Computed values

diamond cubic silicon, Tc interstitial, charge -1, spin 1, about Td symmetry, nucleus: Tc with 10 Si at 2.44 to 2.72 Å, part of the defect and with the most spin
functional: DFT-HSE06
remark: transition-metal guests' couplings missed their lab check; sensitive to the k-mesh; the orbital term is left out, and may be large
isotropic ⁹⁹Tc hyperfine coupling a: -175 MHz
axial ⁹⁹Tc hyperfine coupling b (A∥ = a + 2b): 0.00 MHz